{"compound": "non-crystalline InGaZnO₄", "system": "Ga atom (bonded to 4 O and 1 H; to 4 O without the defect; 1.80 Å from the defect) at interstitial H (charge -1; as H on metal; nearest metals Zn at 1.7 Å, Ga at 1.8 Å, Zn at 2.7 Å, Ga at 2.9 Å and Zn at 3.0 Å)", "method": "r2SCAN", "remark": "such values missed their lab check; a learned potential made the glass; usually not the lowest form at this charge", "⁷¹Ga QCC (C_Q) [MHz]": 20.2, "electric field gradient asymmetry parameter": 0.07}